DFT results

formula, space group, system, functional, remark, defect formation energy [eV]
RhCu2Se4, #10, "neutral selenium vacancy (V_Se) (next to 2 Cu, 1 Rh and 1 Se), 28 atoms per supercell, pure elements as reference", r2SCAN, -, 2.10
AlGaScN3, #36, "neutral nitrogen vacancy (V_N) (next to 2 Al and 2 Ga), 24 atoms per supercell, pure elements as reference", LAK, doubtful: it includes the strain energy of another functional's geometry, 4.94
MgZnO2, Cmmm, "neutral Zn-on-Mg antisite (site 2 of 2), 24-atom cell, from the pure elements", HSE06, doubtful: it includes the strain energy of another functional's geometry, 2.88
Co7Pd, P-6m2, "neutral Co vacancy (site 1 of 3), 24-atom cell, Co-rich", PBEsol, -, 2.19
Ga6Ti5Hf, #71, "neutral titanium-on-gallium antisite (Ti_Ga) (next to 4 Ga, 1 Hf and 7 Ti), 36 atoms per supercell, pure elements as reference", PBEsol, -, 1.05
Au9Mg2, #2, "neutral gold vacancy (V_Au) (site 2 of 5), magnesium-rich, 33 atoms/cell", SevenNet-0 (machine-learned potential), -, 0.01
FeTi10Sb5, #5, "neutral titanium vacancy (V_Ti) (15-fold site), 32 atoms per supercell, pure elements as reference", MACE-MPA-0 (machine-learned potential), -, 1.51
Ca2MnBr6, -, "neutral Ca vacancy in a sheet, 27-atom cell, from the pure elements", MACE-MPA-0 (machine-learned potential), -, 5.74
Hf4ZrSSe9, P3m1, "neutral Zr-on-Hf antisite (site 2 of 4), 45-atom cell, from the pure elements", PBEsol, doubtful: it includes the strain energy of another functional's geometry, 0.04
Zn10Cu2Mg, #2, "neutral copper vacancy (V_Cu), 26 atoms per supercell, pure elements as reference", LDA, doubtful: it includes the strain energy of another functional's geometry, 0.76
SnIn3, #123, "neutral interstitial boron (B_i), indium-rich, 32 atoms/cell", r2SCAN, doubtful, 2.06
Rh7V, #225, "neutral rhodium vacancy (Vac_Rh) (next to 10 Rh and 2 V), rhodium-rich, 32 atoms/cell", PET-OMat-S (machine-learned potential), -, 2.12
Rb4SSe, #123, "neutral sulfur vacancy (V_S), 48 atoms per supercell, pure elements as reference", optB88-vdW, doubtful: it includes the strain energy of another functional's geometry, 4.81
La8As3P3N, #166, "neutral phosphorus vacancy (V_P), 30 atoms per supercell, pure elements as reference", HSE06, doubtful: it includes the strain energy of another functional's geometry, 3.68
Cu2Ni3Co2, #107, "neutral copper vacancy (V_Cu) (next to 8 Cu and 4 Ni), 35 atoms per supercell, pure elements as reference", BEEF-vdW, doubtful: it includes the strain energy of another functional's geometry, 0.91
Ni9PdCo3Fe3, #6, "neutral cobalt vacancy (V_Co) (next to 1 Co, 2 Fe, 7 Ni and 2 Pd), 32 atoms per supercell, pure elements as reference", HSE06, doubtful: it includes the strain energy of another functional's geometry, 1.42
InSc2Y3N6, #164, "neutral yttrium-on-scandium antisite (Y_Sc), 36 atoms per supercell, pure elements as reference", PBEsol, -, 0.30
Mo3Ni2O8, #186, "neutral oxygen vacancy (V_O) (next to 3 Mo), 26 atoms per supercell, pure elements as reference", PBEsol, -, 4.68
HgCu2Br3I, #1, "neutral copper vacancy (V_Cu) (site 1 of 2), 35 atoms per supercell, pure elements as reference", HSE06, doubtful: it includes the strain energy of another functional's geometry, 1.20
Pt6Ge3Si, #12, "neutral germanium-on-platinum antisite (Ge_Pt) (next to 3 Ge, 5 Pt and 2 Si), 30 atoms per supercell, pure elements as reference", BEEF-vdW, doubtful: it includes the strain energy of another functional's geometry, 1.76
ReW2NbSe8, #44, "neutral tungsten-on-selenium antisite (W_Se) (site 1 of 4), 24 atoms per supercell, pure elements as reference", vdW-DF-cx, doubtful: it includes the strain energy of another functional's geometry, 5.66
Pt7Ru5, #8, "neutral platinum vacancy (V_Pt) (site 1 of 7), platinum-rich, 36 atoms/cell", HSE06, doubtful: it includes the strain energy of another functional's geometry, 1.81
Mg9LaY2, C2/m, "neutral Mg-on-Y antisite, 36-atom cell, from the pure elements", PBEsol, -, 0.30
Y6Ge2BiTe3, #12, "neutral bismuth-on-tellurium antisite (Bi_Te) (site 1 of 2), 36 atoms per supercell, pure elements as reference", HSE06, doubtful: it includes the strain energy of another functional's geometry, 1.10
KPO2H2, #15, "neutral hydrogen vacancy (V_H), 24 atoms per supercell, pure elements as reference", BLYP, doubtful: it includes the strain energy of another functional's geometry, 1.34
NbTaAl2O8, #5, "neutral oxygen vacancy (V_O) (site 2 of 4), 24 atoms per supercell, pure elements as reference", LDA, doubtful: it includes the strain energy of another functional's geometry, 6.10
MoTa4Si3C8, #156, "neutral silicon vacancy (V_Si) (site 2 of 3), 48 atoms per supercell, pure elements as reference", r²SCAN+SOC, -, 3.12
PdPbF4, #140, "neutral palladium self-interstitial (Pd_i), 24 atoms per supercell, pure elements as reference", r2SCAN, -, 2.23
Sn2Si4CGe5, #146, "neutral silicon vacancy (V_Si) (next to 4 Ge), 24 atoms per supercell, pure elements as reference", PBEsol, -, 0.81
Hf3Ta2NbC6, P-1, "neutral Ta vacancy, 24-atom cell, from the pure elements", MS-B86bl, doubtful: it includes the strain energy of another functional's geometry, 6.67
Sb4Se3, #166, "neutral interstitial hydrogen (H_i), selenium-rich, 28 atoms/cell", rev-vdW-DF2, -, 1.02
Mo3V8Hf, #156, "neutral vanadium vacancy (Vac_V) (site 1 of 4), 36 atoms per supercell, pure elements as reference", PBEsol, -, 2.73